Computed values

Task: estimate the r2SCAN meta-GGA result for Ta4FeCo [I422].
Answer: shortest Fe–Co distance 2.45 Å and shortest Ta–Fe distance 2.62 Å

Task: estimate the r2SCAN+U result for MnScIrO6 [P-31c].
Answer: n(O 2p) per atom summed over filled states 4.9 and occupied O 2p band centre relative to EF -3.68 eV